rSCAN gives ZrGaSn2 intermetallic (I4/mmm, tetragonal) (remark: doubtful: it includes the strain energy of another functional's geometry) a formation energy of -0.20 eV atom⁻¹.
DFT-LDA predicts that TaSeS (R3m, rhombohedral) (2/2 SL) has a calculated band gap of 0.00 eV. Measurements on TaSeS (1T, P-3m1) find a band gap of 0 eV (a metal, no gap).
r2SCAN meta-GGA gives Mg4RhAu2Ag intermetallic (R-3m, rhombohedral) a unit-cell parameter a of 4.537 Å, a unit-cell parameter c of 22.48 Å, a density of 8.726 g/cc, a nearest-neighbor distance averaged over all atoms of 2.736 Å and an avg. distance from Au to its 14 NNs of 2.974 Å.
DFT (PBEsol) gives hafnium nickel germanide (HfNiGe) (P-6m2, hexagonal) a formation energy of -0.73 eV atom⁻¹.
DFT (PBEsol) predicts that titanium tin sulfide (TiSnS4) (I-4, tetragonal) (1/1 SL) has a hole effective mass (harmonic mean over directions) of 0.775 m₀.
r²SCAN+D3(BJ) gives NbSeS (P-3m1, trigonal) (4/4 SL) a density of states within about 0.4 eV of the Fermi energy of 0.530 states/eV per atom.
DFT (PBEsol) predicts that Ti2AgAu (Pmm2) (3 + 3 superlattice) has a magnetic moment per atom of 0.24 μB per atom.
r2SCAN meta-GGA gives yttrium nitride (Y4N) (C2/c, monoclinic) a formation energy of -0.60 eV atom⁻¹.